Calculated properties

Within r²SCAN, Ca7O17V4 in R-3m is found to have an atomic volume of 14 A^3/atom.
Within r²SCAN, Ir4In3GaB2 in Cm is found to have a ΔHf of -0.3 eV/atom.
Within PBE spin-spin tensor, the neutral VV center in 3C-SiC with Ge at the cap site and Sn at the back site under (+0.5, +0.5, +0.5)% strain is found to have an axial zero-field splitting (ZFS) constant D of 1427 MHz.
WS2 containing 10^17 Ta atoms/cm³, grown at 900 °C and anion richness 0 (0 = anion-poor, 1 = anion-rich) was studied in VASP (PBEsol with hybrid band edges) (remark: an upper limit), where its log10 of the compensating charge concentration in cm⁻³ equals 12.
AgTeTl in Pnma was studied in HSE, where its computed direct band gap equals 1.22 eV.
Br6K3Sc in R3 was studied in r²SCAN+rVV10, where its net magnetic moment μ equals 0.0 μ_B/atom.
NbPSe in Immm was studied in r²SCAN, where its ΔHf equals -0.8 eV/atom.
Within r²SCAN, the (110) surface of Rh2HfSn in Fm-3m (remark: on (110), nearest to Hf and Rh) is found to have a DFT-r2SCAN energy of side-by-side CH4 dissociation products of -0.02 eV.
AlBBaO4 in C2/c was studied in r²SCAN, where its crystallographic density Dx equals 3.73 g cm⁻³, its formation energy with respect to competing phases equals 6 meV per atom and its cohesion energy equals 6.42 eV/atom.
Within r²SCAN, AcGaIrSn2 in I4mm is found to have a ΔHf of -0.7 eV/atom.
Within r²SCAN+rVV10, calcium zirconium hexafluoride in P-31c is found to have a computed energy band gap of 7.8 eV.
The (111) surface of BaIr4La in F-43m was studied in GGA-PBE, where its surface energy equals 1.1 J m-2.
The (10-13) surface of Ni5GaSb3 in P-6m2 (no spin) was studied in r²SCAN, where its surface energy equals 1.3 J m-2.
Within HSE, actinium oxychloride in P4/nmm is found to have a computed energy band gap of 5.8 eV.
Within r²SCAN, CaNi4Zr in F-43m is found to have a ΔHf of -0.2 eV/atom.
Within vdW-DF-cx, BCdF4I in C2 is found to have a crystallographic density Dx of 3.87 g cm⁻³.
Within r²SCAN+rVV10, rubidium germanium triiodide in Pna21 is found to have a crystallographic density Dx of 4.40 g cm⁻³, a formation energy with respect to competing phases of 9 meV per atom and a cohesion energy of 2.73 eV/atom.
IrKTe2 in R-3m was studied in r²SCAN+rVV10, where its ΔHf equals -0.6 eV/atom.
F/Ge1Si1/H charged with 15×10¹² electrons per square centimeter under 0.5% tension was studied in our DFT code (LDA, rigid bands), where its energy-gap Stark shift equals 26 meV.
Within r²SCAN+D4, the (100) surface of BClO in P21/c is found to have an ionization energy of 7.4 eV.
AsRhTh in Pnma was studied in GGA-PBEsol, where its net magnetic moment μ equals 0.0 μ_B/atom.
B-doped diamond (C) with a dopant concentration of 10^19 cm⁻³, annealed at 600 °C after growth at 1100 °C and a hydrogen pressure of 10^−1 bar was studied in VASP (PBEsol) (remark: hydrogen from H2 or its compound with the anion, whichever gives it the lower chemical potential; an upper limit), where its log10 of the compensating charge concentration in cm⁻³ equals 12.
Within r²SCAN+rVV10, GeNa2S3 in Cmc21 is found to have a net magnetic moment μ of 0.0 μ_B/atom.
The (110) surface of BaAg2Ge2 in I4/mmm was studied in r²SCAN, where its surface energy equals 0.8 J m-2.
DyBeSi in P63/mmc was studied in r²SCAN, where its ΔHf equals -0.7 eV/atom.
Within RPBE, Pd on Rh(111) is found to have a d-band center εd of -2.14 eV, a minimum exchange energy with the second layer of 0.57 eV and an OH adsorption energy relative to the scaling line of 0.09 eV.
Ru: the Ru(0001) surface with 1 C and 1 O added, structure 9d2678 was studied in r²SCAN, where its energy relative to the starting structure equals -1.48 eV.
C3OTh4 in Pm-3m was studied in r²SCAN, where its net magnetic moment μ equals 0.0 μ_B/atom.
Within r²SCAN, Mo2N3 in C2/m is found to have an atomic volume of 10 A^3/atom.
AlB2-type tantalum diboride in P6/mmm was studied in r²SCAN, where its net magnetic moment μ equals 0.0 μ_B/atom.
B6TaTiW in R3m was studied in r²SCAN, where its atomic volume equals 9 A^3/atom.
InLu3S6 in R3 was studied in r²SCAN, where its ΔHf equals -1.9 eV/atom.